DFT results

AgCd$_2$AlS$_4$ (space group I$\bar{4}$2m, no. 121), substitutional Hg impurity at the Al site, 1 in 4; AM05 (remark: doubtful: it includes the strain energy of another functional's geometry); energy of substitution: 3.3 eV
Fe3Co2Pt3Ni4 (space group Pm), Cu substituting for Ni (next to 4 Fe, 5 Ni and 3 Pt), 1 in 8; HSE06 (remark: doubtful: it includes the strain energy of another functional's geometry); energy of substitution: 0.6 eV
Ta$_5$C$_2$N$_3$ (space group Cm, no. 8), substitutional Zr impurity at the Ta site (site 5 of 5), 1 in 15; PET-OMat-S (machine-learned potential); energy of substitution: 0.4 eV
Ti3Ag (space group P4/nmm), Au substituting for Ag, 1 in 8; r²SCAN+SOC (remark: doubtful: it includes the strain energy of another functional's geometry); energy of substitution: -0.8 eV
Cs$_2$Sb$_2$Al$_2$O$_7$ (space group P$\bar{3}$m1, no. 164), substitutional Ba impurity at the Cs site, 1 in 6; HSE06 (remark: doubtful: it includes the strain energy of another functional's geometry); energy of substitution: 0.1 eV
TiWCr2N2 (space group P4mm), C substituting for N (next to 1 Cr, 1 Ti and 4 W), 1 in 8; r²SCAN+rVV10; energy of substitution: 0.9 eV
Ga$_3$N$_2$As (space group P6$_3$mc, no. 186), substitutional Mn impurity at the Ga site (next to 4 N), 1 in 24; r2SCAN; energy of substitution: -0.7 eV
chalcopyrite cadmium germanium arsenide, substitutional Cu impurity at the Ge site, 1 in 8; PET-MAD-S 1.6 (machine-learned potential); energy of substitution: 1.3 eV